First-principles data

| compound | case | method | remark | result |
|---|---|---|---|---|
| amorphous InGaZnO4 of low density (5.53 g/cm³) | H atom (neighbours Ga at 1.54 Å (which has 3 O); nearest O at 2.76 and 2.80 Å) at an O vacancy holding one H (charge 0; as H on metal; the missing O was bonded to 3 In and 1 Ga; nearest metals Ga at 1.9 Å, In at 2.6 Å, In at 2.6 Å, In at 3.2 Å and Ga at 3.2 Å) | DFT (r2SCAN) | a learned potential made the glass; this form is never the stable one in HSE06 | s-channel spin population in the atom's projector augmented-wave sphere 0.006 electrons |
| the gas-phase dissociative electron attachment e⁻ + SnMe(NMe2) → SnMe⁻ + NMe2 | - | ωB97M-V//ωB97X-D3(BJ) | not checked against measurements | thermochemical onset at 0 K 1.85 eV |
| isolated Ne⁰–Se⁰ atom pair | lowest electronic state found, positive when Se carries the partial positive charge | scalar-relativistic r2SCAN | - | dipole moment at a separation of 0.15 Å 0.16 D; dipole moment at a separation of 0.2 Å -0.22 D; dipole moment at a separation of 0.25 Å -4.82 D; dipole moment at a separation of 0.3 Å -3.68 D; dipole moment at a separation of 0.35 Å -2.06 D; dipole moment at a separation of 0.4 Å -0.46 D |
| adlayer of EtCp on Si-terminated CoSi2(111) | slab cell with a surface area of 1.49 nm² | r2SCAN+rVV10//rev-vdW-DF2 | not checked against measurements | adsorbate formation energy averaged over the layer, 0.7 nm⁻², with chemical potentials set by CH₄(g) and H₂(g) 6.90 eV; adsorbate formation energy averaged over the layer, 1.3 nm⁻², with chemical potentials set by CH₄(g) and H₂(g) 6.97 eV; adsorbate formation energy averaged over the layer, 2.0 nm⁻², with chemical potentials set by CH₄(g) and H₂(g) 6.99 eV; adsorbate formation energy averaged over the layer, 2.7 nm⁻², with chemical potentials set by CH₄(g) and H₂(g) 7.09 eV; adsorbate formation energy averaged over the layer, 4.0 nm⁻², with chemical potentials set by CH₄(g) and H₂(g) 7.52 eV; adsorbate formation energy averaged over the layer, 4.7 nm⁻², with chemical potentials set by CH₄(g) and H₂(g) 7.79 eV |
| single Ir adatom at a B-type step on Ir(111) with Sn in every other edge site | - | transition-state theory on RPBE with r2SCAN+rVV10's prefactor | the same calculation in r2SCAN+rVV10 missed its lab check on barriers; the adatom is metastable, as it's lower once it enters or rearranges the surface; the added element's arrangement is assumed | intralayer hop rate per path on the terrace, 25 °C 1.5e+07 s⁻¹; intralayer hop rate per path on the terrace, 100 °C 1.6e+08 s⁻¹; intralayer hop rate per path on the terrace, 250 °C 2.5e+09 s⁻¹; intralayer hop rate per path on the terrace, 400 °C 1.1e+10 s⁻¹ |
| polar orthorhombic (Pca21) Hf0.5Zr0.5O2 with Ge on 3.12% of the cation sites and uncompensated vacancies on 1.56% of the O sites | stress-free, one quasi-random Zr16Hf15GeO63 cell | DFT (LDA) | not checked against measurements | cell length a 5.204 Å; unit-cell edge b 4.990 Å; cell parameter c 5.025 Å |
| GaN in the flat-layer P6_3/mmc-type hexagonal structure (planarity imposed), with Ca on 12.5% and Hf on 12.5% of cation sites | cell and ions relaxed to zero stress, single Ga₃₆Ca₆Hf₆N₄₈ SQS cell | DFT (r2SCAN) | not checked against measurements | cell length a 3.447 Å; cell parameter c 4.714 Å |
| gaseous SiH(SiH3)2 | name: hydridobis(silyl)silicon | PBE0-D3(BJ)//ωB97X-D3(BJ) | - | adiabatic ionisation potential (AIP) 7.46 eV |
| (0001) surface of β-Si₃N₄ bearing 6.0 NH₂ and 6.0 NH per square nanometer | band of the bend of NH bonded to two Si (the higher in wavenumber of 2 such; one mode per cell) at the reacting site before the step N-H* + SiMe2(NMe2)2 → N-SiMe(NMe2)2* + CH4, 1.5 nm² per periodic cell | rev-vdW-DF2 | not checked against measurements | IR intensity per cell from the dynamic dipole normal to the surface 8.3 km/mol |
| adsorbed layer of CH₃CH(CH₂)CH₃ on Al-terminated Al₃Ti(110) | slab cell with a surface area of 1.4 nm² | rev-vdW-DF2 | not checked against measurements | adsorbate formation energy averaged over the layer, 0.7 nm⁻², with chemical potentials set by CH₄(g) and H₂(g) 2.29 eV; adsorbate formation energy averaged over the layer, 2.9 nm⁻², with chemical potentials set by CH₄(g) and H₂(g) 2.17 eV; adsorbate formation energy averaged over the layer, 3.6 nm⁻², with chemical potentials set by CH₄(g) and H₂(g) 2.18 eV; adsorbate formation energy averaged over the layer, 4.3 nm⁻², with chemical potentials set by CH₄(g) and H₂(g) 2.19 eV; adsorbate formation energy averaged over the layer, 5.0 nm⁻², with chemical potentials set by CH₄(g) and H₂(g) 2.47 eV; adsorbate formation energy averaged over the layer, 5.7 nm⁻², with chemical potentials set by CH₄(g) and H₂(g) 2.78 eV |
| hexagonal La₂O₃ | vacant La site, total magnetic moment 1 μB for q = 0 and 0 μB for q = -1, metastable configuration at q = -1 | hybrid DFT (HSE06) | the same atoms are lower as another defect; the host also self-traps holes; such energies were too low in their lab check | vertical photoionisation energy for hole release from charge state 0 2.69 eV |
| single I dopant replacing a host atom 4.7 Å under the Al(111) surface | - | r2SCAN+rVV10 on rescaled rev-vdW-DF2 geometries | the same calculation in rev-vdW-DF2 missed its lab check on pure metals | ΔE for host + HI(g) → host with I replacing one Al + ½ H₂(g) + Al(s) 2.99 eV |